Relaxed structures from a DFT study of CHCHC adsorbed on Ir(211) precovered with 5.5 O per nm²

They can include metastable forms and reference structures, such as a clean host or a free molecule. Learned potentials proposed many of the starting structures, and made any amorphous part.

A slab (C3H2Ir72O6), relaxed in rev-vdW-DF2 with the first 36 atoms held:
83
Lattice="10.5678 0 0 -2.1136 10.3543 0 0 0 25" pbc="T T F"
Ir 9.511 0.863 6
Ir 7.397 2.589 6
Ir 5.284 4.314 6
Ir 3.17 6.04 6
Ir 1.057 7.766 6
Ir -1.057 9.492 6
Ir 3.523 0 6.788
Ir 1.409 1.726 6.788
Ir -0.705 3.451 6.788
Ir 7.75 5.177 6.788
Ir 5.636 6.903 6.788
Ir 3.523 8.629 6.788
Ir 5.988 0.863 7.575
Ir 3.875 2.589 7.575
Ir 1.761 4.314 7.575
Ir -0.352 6.04 7.575
Ir 8.102 7.766 7.575
Ir 5.988 9.492 7.575
Ir 0 0 8.363
Ir 8.454 1.726 8.363
Ir 6.341 3.451 8.363
Ir 4.227 5.177 8.363
Ir 2.114 6.903 8.363
Ir 0 8.629 8.363
Ir 2.466 0.863 9.151
Ir 0.352 2.589 9.151
Ir 8.806 4.314 9.151
Ir 6.693 6.04 9.151
Ir 4.579 7.766 9.151
Ir 2.466 9.492 9.151
Ir 7.045 0 9.938
Ir 4.932 1.726 9.938
Ir 2.818 3.451 9.938
Ir 0.705 5.177 9.938
Ir -1.409 6.903 9.938
Ir 7.045 8.629 9.938
Ir 9.484 0.846 10.713
Ir 7.393 2.57 10.717
Ir 5.272 4.296 10.711
Ir 3.154 6.031 10.698
Ir 1.043 7.754 10.702
Ir -1.06 9.492 10.684
Ir 9.862 3.439 11.436
Ir 1.399 1.704 11.501
Ir 7.757 5.161 11.473
Ir 5.625 6.887 11.467
Ir 3.487 8.616 11.489
Ir 1.402 10.338 11.478
Ir 6.001 0.893 12.267
Ir 3.868 2.578 12.301
Ir 1.766 4.325 12.283
Ir -0.375 6.037 12.291
Ir 8.112 7.783 12.257
Ir 5.998 9.52 12.293
Ir 4.2 5.197 13.13
Ir 2.11 6.892 13.086
Ir -0.027 8.613 13.073
Ir -2.093 10.344 13.073
Ir 8.435 1.729 13.181
Ir 6.297 3.426 13.254
Ir 0.375 2.555 13.799
Ir 8.83 4.296 13.808
Ir 6.72 6.028 13.816
Ir 4.583 7.835 13.783
Ir 2.404 9.402 13.841
Ir 2.412 0.826 13.852
Ir -1.389 6.89 14.64
Ir 6.962 8.614 14.581
Ir 4.961 10.233 14.616
Ir 4.847 1.7 14.66
Ir 2.77 3.484 14.72
C 5.519 4.689 14.651
Ir 0.72 5.236 14.674
O 9.213 2.608 14.903
O 3.603 0.093 15.33
C 4.741 4.386 15.817
O 6.335 1.012 15.875
O 8.207 8.122 15.893
O -0.192 6.321 16.023
C 4.351 3.05 16.084
O 1.758 4.423 16.085
H 4.501 5.196 16.517
H 4.061 2.734 17.093

A slab (C3H2Ir72O6), relaxed in rev-vdW-DF2 with the first 36 atoms held:
83
Lattice="10.5678 0 0 -2.1136 10.3543 0 0 0 25" pbc="T T F"
Ir 9.511 0.863 6
Ir 7.397 2.589 6
Ir 5.284 4.314 6
Ir 3.17 6.04 6
Ir 1.057 7.766 6
Ir -1.057 9.492 6
Ir 3.523 0 6.788
Ir 1.409 1.726 6.788
Ir -0.705 3.451 6.788
Ir 7.75 5.177 6.788
Ir 5.636 6.903 6.788
Ir 3.523 8.629 6.788
Ir 5.988 0.863 7.575
Ir 3.875 2.589 7.575
Ir 1.761 4.314 7.575
Ir -0.352 6.04 7.575
Ir 8.102 7.766 7.575
Ir 5.988 9.492 7.575
Ir 0 0 8.363
Ir 8.454 1.726 8.363
Ir 6.341 3.451 8.363
Ir 4.227 5.177 8.363
Ir 2.114 6.903 8.363
Ir 0 8.629 8.363
Ir 2.466 0.863 9.151
Ir 0.352 2.589 9.151
Ir 8.806 4.314 9.151
Ir 6.693 6.04 9.151
Ir 4.579 7.766 9.151
Ir 2.466 9.492 9.151
Ir 7.045 0 9.938
Ir 4.932 1.726 9.938
Ir 2.818 3.451 9.938
Ir 0.705 5.177 9.938
Ir -1.409 6.903 9.938
Ir 7.045 8.629 9.938
Ir 9.49 0.848 10.709
Ir 7.388 2.565 10.724
Ir 5.274 4.301 10.701
Ir 3.157 6.047 10.694
Ir 1.048 7.757 10.696
Ir -1.066 9.486 10.694
Ir 9.861 3.443 11.428
Ir 1.401 1.702 11.491
Ir 7.75 5.153 11.484
Ir 5.625 6.898 11.452
Ir 3.506 8.617 11.513
Ir 1.402 10.335 11.487
Ir 5.995 0.873 12.261
Ir 3.884 2.593 12.307
Ir 1.74 4.331 12.279
Ir -0.366 6.039 12.287
Ir 8.107 7.764 12.276
Ir 6.001 9.513 12.3
Ir 4.176 5.137 13.044
Ir 2.082 6.926 13.074
Ir -0.022 8.618 13.073
Ir -2.086 10.338 13.078
Ir 8.449 1.714 13.185
Ir 6.349 3.457 13.199
Ir 2.41 0.873 13.844
Ir 0.338 2.53 13.8
Ir 8.854 4.296 13.786
Ir 6.776 6.032 13.82
Ir 4.582 7.759 13.93
Ir 2.438 9.423 13.852
Ir 2.736 3.441 14.585
Ir 7.015 8.655 14.594
Ir 4.954 10.221 14.629
Ir 0.738 5.31 14.671
C 4.893 5.92 14.732
Ir -1.346 6.918 14.665
Ir 4.879 1.982 14.798
O 9.184 2.61 14.918
O 3.727 0.303 15.264
C 6.001 3.689 15.264
C 5.701 5.11 15.589
O 6.315 1.051 15.844
H 6.81 3.322 15.914
O 2.043 4.537 15.949
O 8.241 8.14 15.916
O -0.184 6.301 16.066
H 6.038 5.495 16.56

A slab (C3H2Ir72O6), relaxed in rev-vdW-DF2 with the first 36 atoms held:
83
Lattice="10.5678 0 0 -2.1136 10.3543 0 0 0 25" pbc="T T F"
Ir 9.511 0.863 6
Ir 7.397 2.589 6
Ir 5.284 4.314 6
Ir 3.17 6.04 6
Ir 1.057 7.766 6
Ir -1.057 9.492 6
Ir 3.523 0 6.788
Ir 1.409 1.726 6.788
Ir -0.705 3.451 6.788
Ir 7.75 5.177 6.788
Ir 5.636 6.903 6.788
Ir 3.523 8.629 6.788
Ir 5.988 0.863 7.575
Ir 3.875 2.589 7.575
Ir 1.761 4.314 7.575
Ir -0.352 6.04 7.575
Ir 8.102 7.766 7.575
Ir 5.988 9.492 7.575
Ir 0 0 8.363
Ir 8.454 1.726 8.363
Ir 6.341 3.451 8.363
Ir 4.227 5.177 8.363
Ir 2.114 6.903 8.363
Ir 0 8.629 8.363
Ir 2.466 0.863 9.151
Ir 0.352 2.589 9.151
Ir 8.806 4.314 9.151
Ir 6.693 6.04 9.151
Ir 4.579 7.766 9.151
Ir 2.466 9.492 9.151
Ir 7.045 0 9.938
Ir 4.932 1.726 9.938
Ir 2.818 3.451 9.938
Ir 0.705 5.177 9.938
Ir -1.409 6.903 9.938
Ir 7.045 8.629 9.938
Ir 9.494 0.845 10.718
Ir 7.389 2.573 10.719
Ir 5.275 4.297 10.717
Ir 3.156 6.029 10.692
Ir 1.04 7.759 10.703
Ir -1.064 9.486 10.676
Ir 9.859 3.437 11.438
Ir 1.402 1.701 11.498
Ir 7.756 5.164 11.483
Ir 5.62 6.891 11.471
Ir 3.489 8.62 11.478
Ir 1.402 10.342 11.471
Ir 8.127 7.8 12.242
Ir 6.007 0.879 12.274
Ir 3.871 2.575 12.305
Ir 1.763 4.327 12.276
Ir -0.357 6.04 12.29
Ir 5.984 9.514 12.286
Ir 4.198 5.191 13.127
Ir 2.116 6.901 13.086
Ir -0.024 8.626 13.067
Ir -2.078 10.327 13.084
Ir 8.417 1.717 13.182
Ir 6.296 3.435 13.251
Ir 0.369 2.549 13.797
Ir 8.842 4.286 13.8
Ir 4.526 7.798 13.766
Ir 2.414 9.399 13.841
Ir 2.418 0.842 13.856
Ir 6.731 6.096 13.863
C 5.533 4.709 14.64
Ir 0.78 5.183 14.633
Ir 9.068 6.939 14.586
Ir 7.057 8.567 14.585
Ir 4.901 1.7 14.696
Ir 2.762 3.473 14.718
Ir 4.896 10.284 14.652
O 9.206 2.585 14.897
O 3.607 0.082 15.316
C 4.741 4.412 15.797
O -0.219 6.457 15.846
O 6.276 9.581 15.945
O 6.246 1.049 15.986
C 4.344 3.078 16.073
O 1.725 4.388 16.109
H 4.496 5.225 16.493
H 4.055 2.776 17.085

A slab (C3H2Ir72O6), relaxed in rev-vdW-DF2 with the first 36 atoms held:
83
Lattice="10.5678 0 0 -2.1136 10.3543 0 0 0 25" pbc="T T F"
Ir 9.511 0.863 6
Ir 7.397 2.589 6
Ir 5.284 4.314 6
Ir 3.17 6.04 6
Ir 1.057 7.766 6
Ir -1.057 9.492 6
Ir 3.523 0 6.788
Ir 1.409 1.726 6.788
Ir -0.705 3.451 6.788
Ir 7.75 5.177 6.788
Ir 5.636 6.903 6.788
Ir 3.523 8.629 6.788
Ir 5.988 0.863 7.575
Ir 3.875 2.589 7.575
Ir 1.761 4.314 7.575
Ir -0.352 6.04 7.575
Ir 8.102 7.766 7.575
Ir 5.988 9.492 7.575
Ir 0 0 8.363
Ir 8.454 1.726 8.363
Ir 6.341 3.451 8.363
Ir 4.227 5.177 8.363
Ir 2.114 6.903 8.363
Ir 0 8.629 8.363
Ir 2.466 0.863 9.151
Ir 0.352 2.589 9.151
Ir 8.806 4.314 9.151
Ir 6.693 6.04 9.151
Ir 4.579 7.766 9.151
Ir 2.466 9.492 9.151
Ir 7.045 0 9.938
Ir 4.932 1.726 9.938
Ir 2.818 3.451 9.938
Ir 0.705 5.177 9.938
Ir -1.409 6.903 9.938
Ir 7.045 8.629 9.938
Ir 9.504 0.847 10.705
Ir 7.386 2.579 10.694
Ir 5.259 4.297 10.71
Ir 3.164 6.018 10.724
Ir 1.05 7.751 10.708
Ir -1.059 9.481 10.716
Ir 5.629 6.9 11.434
Ir 1.382 1.714 11.492
Ir 9.852 3.435 11.477
Ir 7.733 5.151 11.499
Ir 3.511 8.606 11.498
Ir 1.398 10.329 11.487
Ir 1.77 4.321 12.247
Ir 6.005 0.871 12.267
Ir 3.889 2.614 12.299
Ir -0.359 6.037 12.259
Ir 8.088 7.773 12.276
Ir 5.972 9.49 12.289
Ir 8.435 1.717 13.071
Ir 6.364 3.443 13.075
Ir 0.021 8.634 13.127
Ir -2.102 10.344 13.095
Ir 4.195 5.182 13.164
Ir 2.063 6.934 13.183
Ir 2.478 0.922 13.787
Ir 0.31 2.499 13.841
Ir 8.751 4.323 13.845
Ir 6.678 6.005 13.802
Ir 4.587 7.749 13.801
Ir 2.511 9.518 13.855
Ir 4.874 1.755 14.583
Ir 2.853 3.35 14.629
Ir -1.414 6.937 14.594
Ir 5.023 10.353 14.646
Ir 0.597 5.237 14.658
Ir 7.093 8.697 14.68
C 0.718 7.261 14.846
O 4.954 6.056 14.9
O -0.559 3.608 15.297
O 2.08 4.549 15.819
C 2.105 9.011 15.765
O 6.145 1.25 15.868
C 1.259 7.972 15.987
O 8.357 7.973 15.992
O 6.159 9.72 16.058
H 2.552 9.566 16.596
H 0.964 7.654 16.995

A slab (C3H2Ir72O6), relaxed in rev-vdW-DF2 with the first 36 atoms held:
83
Lattice="10.5678 0 0 -2.1136 10.3543 0 0 0 25" pbc="T T F"
Ir 9.511 0.863 6
Ir 7.397 2.589 6
Ir 5.284 4.314 6
Ir 3.17 6.04 6
Ir 1.057 7.766 6
Ir -1.057 9.492 6
Ir 3.523 0 6.788
Ir 1.409 1.726 6.788
Ir -0.705 3.451 6.788
Ir 7.75 5.177 6.788
Ir 5.636 6.903 6.788
Ir 3.523 8.629 6.788
Ir 5.988 0.863 7.575
Ir 3.875 2.589 7.575
Ir 1.761 4.314 7.575
Ir -0.352 6.04 7.575
Ir 8.102 7.766 7.575
Ir 5.988 9.492 7.575
Ir 0 0 8.363
Ir 8.454 1.726 8.363
Ir 6.341 3.451 8.363
Ir 4.227 5.177 8.363
Ir 2.114 6.903 8.363
Ir 0 8.629 8.363
Ir 2.466 0.863 9.151
Ir 0.352 2.589 9.151
Ir 8.806 4.314 9.151
Ir 6.693 6.04 9.151
Ir 4.579 7.766 9.151
Ir 2.466 9.492 9.151
Ir 7.045 0 9.938
Ir 4.932 1.726 9.938
Ir 2.818 3.451 9.938
Ir 0.705 5.177 9.938
Ir -1.409 6.903 9.938
Ir 7.045 8.629 9.938
Ir 9.508 0.856 10.685
Ir 7.378 2.569 10.708
Ir 5.27 4.297 10.697
Ir 3.156 6.02 10.716
Ir 1.037 7.749 10.693
Ir -1.078 9.476 10.7
Ir 1.385 1.721 11.487
Ir 9.85 3.434 11.472
Ir 7.749 5.143 11.483
Ir 5.628 6.879 11.471
Ir 3.526 8.623 11.46
Ir 1.389 10.328 11.461
Ir 5.994 0.869 12.286
Ir 3.901 2.611 12.284
Ir 1.751 4.301 12.316
Ir -0.346 6.057 12.274
Ir 8.106 7.783 12.298
Ir 5.997 9.511 12.257
Ir 10.559 0.009 13.098
Ir 8.446 1.71 13.076
Ir 6.343 3.474 13.101
Ir 2.091 6.932 13.124
Ir 0.013 8.62 13.09
Ir 4.223 5.162 13.25
Ir 2.434 0.815 13.744
Ir 8.755 4.298 13.837
Ir 6.756 6.025 13.78
Ir 4.609 7.779 13.832
Ir 2.448 9.534 13.771
Ir 0.358 2.49 13.852
Ir 4.881 1.706 14.647
C 3.416 6.419 14.634
Ir 7.03 8.652 14.648
Ir 4.938 10.346 14.639
Ir 2.819 3.38 14.679
Ir 9.141 6.938 14.662
Ir 0.804 5.261 14.774
O -0.539 3.651 15.25
C 2.61 6.082 15.789
O 6.17 1.08 15.959
O -0.235 6.36 16.025
O 8.242 8.023 16
O 6.139 9.707 16.008
O 3.905 2.557 16.069
C 2.312 4.721 16.108
H 2.363 6.885 16.496
H 2.072 4.392 17.125
